Simulation summary

Ag1 Cu2 Na1 Se2 (P-3m1, trigonal) / LAK (remark: doubtful: it includes the strain energy of another functional's geometry) / formation energy: -0.44 eV/atom
C1 K3 N4 Na1 Si1 (Cm, monoclinic) / LDA (remark: doubtful: it includes the strain energy of another functional's geometry) / formation energy: -0.45 eV/atom
K2RbPS4 (I-42m) / PET-OMat-S (machine-learned potential) / formation energy: -0.96 eV/atom
Ag2 Ba1 S2 (I4_1/amd, tetragonal) / PET-OMAD-S (machine-learned potential) / formation energy: -0.88 eV/atom
S1 W1 (P-6m2, hexagonal) / RPA@r²SCAN / formation energy: 0.05 eV/atom
Ba1 La1 Sc2 (P4/mmm, tetragonal) / LDA (remark: doubtful: it includes the strain energy of another functional's geometry) / formation energy: 0.23 eV/atom
YScGe (P4/nmm) / HSE06 / formation energy: -0.86 eV/atom
Ag4Au2TaNbS8 (P-4m2) / r2SCAN / formation energy: -0.53 eV/atom
Cd2 Hg1 Sn2 Te5 (Imm2, orthorhombic) / r²SCAN+SOC (remark: doubtful: it includes the strain energy of another functional's geometry) / formation energy: -0.28 eV/atom
La3HfSc2Ga6 (Cmmm) / PET-MAD-S 1.6 (machine-learned potential) / formation energy: -0.57 eV/atom
Mo2 S5 Se1 Ta1 (P3m1, trigonal) / HSE06+D3(BJ) / formation energy: -1.08 eV/atom
Mo2 Nb1 Pt1 (P4_2/mmc, tetragonal) / r²SCAN+D3(BJ)-ATM+SOC (remark: doubtful: it includes the strain energy of another functional's geometry) / formation energy: -0.23 eV/atom
HgAlTlSnBr4 (Cm) / PBEsol / formation energy: -0.63 eV/atom
B1 Bi1 Si2 (I-42d, tetragonal) / PBEsol / formation energy: 0.27 eV/atom
I1 Li1 Mg1 Te1 (R3m, rhombohedral) / PBEsol / formation energy: -1.06 eV/atom
TaW2N3 (P4/mmm) / PBEsol / formation energy: -0.68 eV/atom
Ba4 Pd1 Pt1 Sr6 (C2/m, monoclinic) / PBEsol (remark: doubtful: it relaxed to a cell whose proportions differ from the given one's by over 8%) / formation energy: -0.26 eV/atom
N4 V2 Zn1 (Fd-3m, cubic) / LDA / formation energy: -1.03 eV/atom
As1 Cl1 Hg3 I2 (Pm, monoclinic) / PET-MAD-S 1.6 (machine-learned potential) / formation energy: -0.43 eV/atom
Ir4Ni (R-3m) / HSE06 / formation energy: 0.05 eV/atom
RhSb (P213) / PBEsol / formation energy: -0.29 eV/atom
C4 Ti1 V3 (Cmmm, orthorhombic) / MACE-MPA-0 (machine-learned potential) / formation energy: -0.59 eV/atom
Cu2 Ni1 Se2 Si1 Te2 (C2, monoclinic) / mBEEF (remark: doubtful: it includes the strain energy of another functional's geometry) / formation energy: -0.16 eV/atom
Hf2 S4 Se4 Sn1 Zr1 (C2/m, monoclinic) / r2SCAN (remark: doubtful: it includes the strain energy of another functional's geometry) / formation energy: -1.33 eV/atom
Ge1 S2 Sb2 Te2 (R3m, rhombohedral) / revTPSS (remark: doubtful: it includes the strain energy of another functional's geometry) / formation energy: -0.16 eV/atom
Ba3GeSe5 (I4/mcm) / PBEsol / formation energy: -1.50 eV/atom
Mg5ZnS2Se2Te2 (P1) / rMS-RPBEl (remark: doubtful: it includes the strain energy of another functional's geometry) / formation energy: -1.06 eV/atom
Ba1 Sn3 Zn2 (P6/mmm, hexagonal) / TM (remark: doubtful: it includes the strain energy of another functional's geometry) / formation energy: -0.29 eV/atom
Ge3 Mo1 Pd3 Ti2 (Amm2, orthorhombic) / PET-OMAD-S (machine-learned potential) / formation energy: -0.58 eV/atom
Hg5ZnS2Te4 (P3m1) / AM05 / formation energy: -0.26 eV/atom
Lu1 O4 Ta1 (I-4m2, tetragonal) / MACE-MPA-0 (machine-learned potential) / formation energy: -3.44 eV/atom
Ag1 Ga2 Nb1 (P4/mmm, tetragonal) / vdW-DF3-opt1 / formation energy: -0.19 eV/atom